First-principles data

compound	symmetry	case	functional	remark	result
Si4CGe3	Amm2	neutral C-on-Si antisite (next to 2 C), 32-atom cell, from the pure elements	PBEsol	-	formation enthalpy 3.99 eV
orthorhombic LiC	Immm	point defect Ga_C, 1 in 16	HSE06@PBE	doubtful	calculated maximum gap around the Fermi energy 1.445 eV
InScO3	C2/m	(100) surface, 17.2 Å film	PBEsol	-	E_surf 0.99 J/m²
trigonal ordered W0.5Mo0.5SSe	P3m1	point defect W_Mo[0], 24-atom cell, from the pure elements	r2SCAN	doubtful: it includes the strain energy of another functional's geometry	formation enthalpy 0.29 eV